Simulation summary

We ran ωB97M-V/SMD//B3LYP-D4 with no outer waters and a literature proton hydration energy on the aqueous half-reaction [Fe(OH)3(H2O)3] + e⁻ ⇌ [Fe(OH)3(H2O)]⁻ + 2 H2O (remark: this method missed its lab check; the method's mean absolute error on like measurements is 0.49 V) and found that its standard potential E° vs. SHE is 0.04 V.
When the gas-phase ion-pair formation e⁻ + GaMe(NHMe) → GaMe⁺ + NHMe⁻ + e⁻ is calculated with ωB97M-V//ωB97X-D3(BJ) (remark: not checked against measurements), the thermodynamic threshold energy at 0 K is 9.16 eV.
We ran r2SCAN with a full core hole on the mean spectrum of 8 random O atoms in low-density a-InGaZnO₄ model with ρ = 5.24 g·cm⁻³ (undefected host, quenched structure no. 2, broadening width 1 eV, energies corrected to reproduce the experimental peak in ZnO) (remark: such values missed their lab check; a learned potential made the glass) and found that its oxygen K-edge XAS onset (0.25 Mb cross-section threshold) is 532.22 eV, its center of mass of the O K-edge XAS spectrum between 528 and 548 eV is 538.53 eV and its O K-edge XAS peak position (only peak) is 534.8 eV.
When the gas-phase reaction Fe(C6H6)(chd) → Fe(chd) + C6H6 (chd: 1,3-cyclohexadiene) is calculated with a collision-limit estimate on r2SCAN-D4//PBE0-D3(BJ) (remark: not checked against measurements), the log₁₀ of the upper-bound high-pressure-limit rate coefficient in s⁻¹ at 200 °C is -8.4, the log₁₀ of the upper-bound high-pressure-limit rate coefficient in s⁻¹ at 300 °C is -3.4 and the log₁₀ of the upper-bound high-pressure-limit rate coefficient in s⁻¹ at 400 °C is 0.1.
When the reaction Ru(tmm)(CO)3 → Ru(tmm)(CO)2* + CO (Ru(tmm)(CO)3 = tricarbonyl(trimethylenemethane)ruthenium) at a full inhibitor layer of aniline (bound by aniline + OH* → C6H6N* + H2O; 2.3 per nm²) on hydroxylated (1̄11) surface of monoclinic ZrO₂, with 4.5 bridging OH groups per nm² (1.33 nm² supercell) is calculated with optB88-vdW//r2SCAN+rVV10 (remark: not checked against measurements; other bonds change too), the ΔEr for non-interacting reactants going to non-interacting products is 0.42 eV.
We ran transition-state theory on ωB97M-V//r2SCAN+rVV10 on the reaction O-H* + Ta(NMe2)5 → O-Ta(NMe2)4* + HNMe2 (Ta(NMe2)5 = pentakis(dimethylamido)tantalum) at a full inhibitor layer of (dimethylamino)trimethylsilane (bound by SiMe3(NMe2) + H* → SiC3H9* + C2H7N; 0.7 per nm²) on methylated a-SiO₂ (SiOCH model) with 2.8 Si-CH₃ and 1.4 OH per nm² (1.45 nm² slab cell, gas phase at 10 Pa) (remark: not checked against measurements; one patch of a glass that a learned potential made; the slab may have a lower form; with estimated vibrations) and found that its Arrhenius activation energy of the reaction from the adsorbed state at 250 °C is 0.97 eV, its log k (base 10, k in s⁻¹) for the surface reaction from the adsorbed state at 250 °C is 4.5, its log10 of the back-reaction rate constant in s⁻¹ at 250 °C is 2.5 and its log10 of the reaction probability per surface collision at 250 °C is -7.3.
When an F atom (bonded to C; one of 3 alike) of intact adsorbed CF3 on Rh(111) (clean surface) (surface coverage 1.01 nm⁻²) is calculated with r2SCAN ΔSCF on r2SCAN+rVV10 geometries (remark: not checked against measurements), the ΔBE(F 1s) vs. F bonded to H in HF(g) (adsorbate-free surface work function Φ added) is -3.44 eV, the F 1s CLS in the initial-state approximation, relative to F bonded to H in gas-phase HF, after addition of the adsorbate-free slab's work function is 0.80 eV and the final-state term of ΔBE(F 1s) vs. F bonded to H in gas-phase HF, after adding the work function Φ of the adsorbate-free surface is -4.24 eV.
We ran ωB97M-V//ωB97X-D3(BJ) on the gas-phase dissociation BH3(NCMe) → BH3 + MeCN (NCMe: acetonitrile) (remark: not checked against measurements) and found that its bond dissociation energy at 0 K is 0.83 eV.
We ran r2SCAN-D4//ωB97X-D3(BJ) on the gas-phase dissociative ionization e⁻ + ZnEt2(NH3) → ZnEt(NH3) + C2H5⁺ + 2 e⁻ (remark: not checked against measurements) and found that its thermodynamic threshold energy at 0 K is 10.91 eV.
When the gas-phase dissociative ionization e⁻ + Mo(allyl)2 → Mo(allyl)⁺ + allyl + 2 e⁻ is calculated with PBE0-D3(BJ)//ωB97X-D3(BJ) (remark: not checked against measurements; a ground state's spin is unsure), the thermodynamic threshold energy at 0 K is 9.14 eV.
We ran ωB97M-V//ωB97X-D3(BJ) on the gas-phase dissociation Ta(SiMe3)F4⁻ → Ta(SiMe3)F3⁻ + F (remark: not checked against measurements) and found that its reaction energy for dissociation at 0 K is 6.15 eV.
When the transition state of the gas-phase ligand exchange Ir(MeCp)(chd) + AlCl3 → Ir(chd)Cl + Al(MeCp)Cl2 (singlet path, step 1 of 2; chd: 1,3-cyclohexadiene) is calculated with ωB97X-D3(BJ), the modulus of the imaginary frequency ω‡ is 102 cm-1 and the sum of Hirshfeld charges on the atoms of the first reactant is 0.33 e.
When HfI4 adsorbed on a full inhibitor layer of butanethiol (bound by BuSH → C4H9S* + ½ H2; 6.1 per nm²), less one molecule per cell, on bare Cu(111) slab (1.48 nm² slab cell, gas phase at 10 Pa) is calculated with transition-state theory on optB88-vdW//r2SCAN+rVV10 (remark: not checked against measurements; with estimated vibrations), the lg θeq for molecular adsorption at 250 °C, with no reactions considered is -7.0.
When the reaction BH2* + H* → BH* + H2(g) (elimination from an adsorbed fragment; the group's H leaves with the other site's H, and its B atom bonds to that site) at two bonded surface atoms (Si-BH2 and Si-H) on otherwise H-covered Si(110) (1.25 nm² cell) is calculated with RPBE//r2SCAN+rVV10 (remark: not checked against measurements; an unconfirmed saddle), the energy barrier is 1.86 eV and the ΔE‡_rev (adsorbed products → TS) is 0.24 eV.
We ran RPBE at r2SCAN's lattice on a missing oxygen atom next to hydrogen at an interstitial site in zircon-type hafnium silicate (charge -3, C1 symmetry, local vibrational mode: the 2nd highest of 2) and found that its harmonic wavenumber ν̃ is 1309 cm-1.
We ran one-shot HSE06 on r2SCAN+rVV10 orbitals and geometries on a free-standing (111) film of 3 cation layers cut from polar orthorhombic (Pca21) HfO2 (polar axis c, with 4 H2O taken up on each face and 1 × (H⁺ taken off on the positive face and H⁺ added on the negative face) per 45 Å² cell) (remark: not checked against measurements; some molecules are loosely bound and turn easily; sensitive to the arrangement of H; the k-mesh can miss a band edge) and found that its electron affinity from the bulk CBM at the positive polar surface is 0.71 eV and its EA (bulk band edge, negative polar face) is -0.16 eV.
We ran RPBE//rev-vdW-DF2 on the reaction Ta((CH3)3CN)(N(CH3)2)3* → Ta((CH3)3CN)(CH3NCH2)(N(CH3)2)2* + H* on Al-terminated Al3Ta(110) precovered with 15.1 H per nm² (surface cell area 1.86 nm²) (remark: the reactant is unbound in this method, so this means little) and found that its ETS − EIS, with the adsorbed reactant as initial state is 1.70 eV.
We ran ωB97X-D3(BJ) on gaseous HfCl3(NH2)⁺ (doublet, cation of: amidotrichlorohafnium) and found that its centre-to-ligand Hf–Cl distance is 2.281 angstrom, its d(Hf–N) is 2.257 angstrom, its Cl-Hf-Cl bond angle is 116 degrees, its minimum bond angle θ(Cl–Hf–N) is 100 degrees and its largest chlorine–hafnium–nitrogen bond angle is 103 degrees.
When the gas-phase dissociative electron attachment e⁻ + Al(iBu)3 → Al(iBu)2⁻ + iBu is calculated with B2GP-PLYP-D3(BJ)//ωB97X-D3(BJ) (remark: not checked against measurements), the thermodynamic threshold energy at 0 K is 2.35 eV.
We ran DFT-PBEsol on tetragonal (P42/nmc) Hf₀.₅Zr₀.₅O₂:Mg with Mg at a cation-site fraction of 6.25% and compensating V_O at an O-site fraction of 3.12% (film constrained in plane to the (001) net of the polar phase, biaxially strained by -2%, own lowest-energy orientation, alloy modeled by one Hf₁₅Zr₁₅Mg₂O₆₂ SQS) (remark: not checked against measurements; the tetragonal cell is distorted, and is tetragonal only on average) and found that its mean optical dielectric constant is 5.21.
We ran ωB97M(2)//PBE0-D3(BJ) on the gas-phase reaction TiF4(thf) → TiF4 + THF (thf: tetrahydrofuran) (remark: not checked against measurements) and found that its reaction enthalpy for bond cleavage at 298 K is 71.1 kJ/mol.
When sphalerite-structure ZnO:Be (4.17 at.% of cations) (fully relaxed, single Zn₄₆Be₂O₄₈ SQS) is calculated with DFT-PBEsol (remark: not checked against measurements), the E − Ewz is 12.3 meV per formula unit.
We ran DFT-PBEsol on the band of the O-H stretch of OH bonded to two Al (the higher in wavenumber of 2 such; one mode per cell) at the reacting site before the step O-H* + SiH3(NSi2H6) → O-SiH3* + disilazane on hydroxylated α-Al₂O₃(0001) surface with 15.3 bridging OH groups per nm² (cell area 1.4 nm²) (remark: such values missed their lab check in r2SCAN+rVV10) and found that its band position (harmonic approximation) is 3757 cm-1.
When polar orthorhombic (Pca21) HfO2 with Sn on 6.25% of the cation sites ((111) film at 0% biaxial strain, one quasi-random Hf30Sn2O64 cell, single domain, axis 1 the long one and 3 along the polarization as counted from fluorite) is calculated with DFT-r2SCAN (remark: not checked against measurements), the stiffness coefficient C44 is 96 GPa, the stiffness coefficient C55 is 85 GPa and the stiffness coefficient C66 is 133 GPa.